Simulation summary

Compound  System  Method  Remark  Core-level W 4f7/2 binding energy (from the Fermi level, calibrated to one measured line) [eV]  Core-level W 4f7/2 binding-energy shift (relative to the substrate's own line) [eV]
bare W(110)  surface W atom (bonded to 10 W, and to 3 C of the adsorbate; 0.1 Å above the adsorbate-free surface's top heavy atom) beside reacted hexafluorobutadiene (split into 3 × F (on W) and C4F3 (on W)), coverage 0.88 per nm²  PBEsol ΔSCF on r2SCAN+rVV10 geometries  its lab check passed, but had no case like this; other products may be lower  31.40  0.01